Computed values

hexagonal MoFe<sub>7</sub> (space group P-6m2); GGA-PBEsol; lowest ω<sub>opt</sub>(Γ) (< 0 if imaginary) 147.9 cm⁻¹
rhombohedral BaFeSb<sub>2</sub>O<sub>6</sub> (space group R3); r²SCAN; lowest ω<sub>opt</sub>(Γ) (< 0 if imaginary) -70.90 cm⁻¹
tetragonal MgAg<sub>2</sub>HfSe<sub>4</sub> (space group I-4); HSE12s; lowest ω<sub>opt</sub>(Γ) (< 0 if imaginary) 31.75 cm⁻¹
Y4Au3Sb (space group I4/mmm); r²SCAN; lowest ω<sub>opt</sub>(Γ) (< 0 if imaginary) 17.30 cm⁻¹
hexagonal SrLiSb (space group P6<sub>3</sub>/mmc); r²SCAN; lowest ω<sub>opt</sub>(Γ) (< 0 if imaginary) 80.72 cm⁻¹
orthorhombic PbCd<sub>2</sub>Se<sub>2</sub>Te (space group Immm); PET-OMAD-S (machine-learned potential); lowest ω<sub>opt</sub>(Γ) (< 0 if imaginary) -66.88 cm⁻¹
tetragonal Ti<sub>2</sub>Rh<sub>2</sub>CoCuAl<sub>2</sub> (space group P-4m2); r²SCAN; lowest ω<sub>opt</sub>(Γ) (< 0 if imaginary) 120.3 cm⁻¹
TiNiPtAl (space group F-43m); SevenNet-0 (machine-learned potential) (remark: doubtful: it relaxed to a cell whose proportions differ from the given one's by over 8%); lowest ω<sub>opt</sub>(Γ) (< 0 if imaginary) -35.32 cm⁻¹